{"compound": "TlSr2BiS4", "space_group": "Cmmm", "method": "r2SCAN+rVV10", "enthalpy of formation [eV per atom]": -1.50}
{"compound": "nickel cadmium indium sulfide (Ni3CdInS2)", "space_group": "R-3m, rhombohedral", "method": "DFT-r2SCAN", "net magnetization [μB per atom]": 0.00}
{"compound": "NaCoZnH6", "space_group": "P3m1", "method": "DFT-r2SCAN", "enthalpy of formation [eV per atom]": -0.12}
{"compound": "elpasolite-type K2NaGaF6", "space_group": "Fm-3m", "method": "DFT-PBEsol", "enthalpy of formation [eV per atom]": -2.83}
{"compound": "NaHSe", "space_group": "P21/m", "method": "rev-vdW-DF2", "net magnetization [μB per atom]": 0.00}
{"compound": "hafnium hydride (Hf4H3)", "space_group": "R-3m, rhombohedral", "method": "DFT-r2SCAN", "root-mean-square Fermi speed ⟨v_F²⟩^(1/2) [10⁵ m/s]": 4.19, "ratio of the second-smallest to the smallest plasma frequency": 5.9}
{"compound": "tantalum beryllium boride (TaBe2B2)", "space_group": "I4/mmm, tetragonal", "method": "PBEsol, harmonic", "minimum PBEsol ω_opt at Γ (< 0 if imaginary) [cm^-1]": 338, "GGA-PBEsol frequency of the top Gamma-point phonon excluding the LO shift [cm^-1]": 826, "lowest phonon frequency at cell-doubling q-points (PBEsol, negative if imaginary) [cm^-1]": 110, "GGA-PBEsol frequency of the leading phonon instability (negative, 0 if absent) [cm^-1]": 0, "ω_max (PBEsol phonons) [cm^-1]": 826, "average phonon frequency (PBEsol) [cm^-1]": 479}
{"compound": "lithium ruthenium palladium germanide (LiRuPdGe)", "space_group": "Pnma, orthorhombic", "method": "DFT-r2SCAN", "volume per atom [A^3/atom]": 13.0}